bare θ-TaN(0001), ending in Ta, surface Ta atom (bonded to H and 3 N; level with the adsorbate-free surface's top heavy atom; one of 2 alike) beside reacted SiMe3(NMe2) (split into C4H12NSi (on Ta), CH2 (on Ta) and H (on Ta)), adsorbed at an areal density of 1.12/nm²; r2SCAN ΔSCF on r2SCAN+rVV10 geometries (remark: its lab check passed, but had no case like this; the surface is metastable, as it has a lower form; its calibration, in a metal, may not carry over; other products may be lower); core-level Ta 4f7/2 binding energy (from the Fermi level, calibrated to one measured line): 22.63 eV
bare Ta(110) slab, surface Ta atom (bonded to H and 10 Ta, and to Si of the adsorbate; level with the adsorbate-free surface's top heavy atom) beside reacted SiHCl3 (split into ClSi (on Ta), H (on Ta) and 2 × Cl (on Ta)), adsorbed at an areal density of 0.81/nm²; PBEsol ΔSCF on r2SCAN+rVV10 geometries (remark: its lab check passed, but had no case like this; other products may be lower); core-level Ta 4f7/2 binding energy (from the Fermi level, calibrated to one measured line): 21.78 eV; core-level Ta 4f7/2 binding-energy shift (relative to the substrate's own line): 0.21 eV